When diffusion of interstitial In in polar orthorhombic HfO<sub>2</sub> (triply positive) is calculated with RPA+ on HSE06's orbitals (remark: r2SCAN's barrier changed by +0.53 eV from the smaller supercell to the larger, so it may not be converged in the cell's size; r2SCAN's value in the smaller cell, where this and the later corrections are taken, differs from the larger cell's by 0.53 eV; this method missed its lab check), the E<sub>m</sub> along [0 0 1] is 2.26 eV.

When a La substitutional on Ca (La<sub>Ca</sub>) in SrCaSn intermetallic (Pnma) (optimal growth conditions for forming the defect) is calculated with r2SCAN with HSE06 band edges, the defect formation energy at mid-gap is -0.04 eV.